DFT results

Compound & System & Theory & Remark & Computed mean energy of the third-lowest impurity band in the gap (above the valence band edge) [eV] & Computed bottom of the third-lowest impurity band in the gap (above the valence band edge) [eV] & Computed top of the third-lowest impurity band in the gap (above the valence band edge) [eV] & Filling of the third-lowest impurity band in the gap [%] & Share on Mg of the third-lowest impurity band in the gap [%] & Share on Mg's neighbors of the third-lowest impurity band in the gap [%] \\
\hline
1.3×10²¹ cm⁻³ Mg-doped SiC (polytype 4H, P63mc, C-site dopant fraction 2.78%) & periodic array of neutral dopants, site beside 4 Si (quasi-cubic), at the undoped r2SCAN lattice, site symmetry 1, no spin-orbit coupling & HSE06 on r²SCAN geometries & not checked against measurements; another form is close in energy, and other methods may prefer it & 3.35 & 3.12 & 3.64 & 0.0 & 5.0 & 34 \\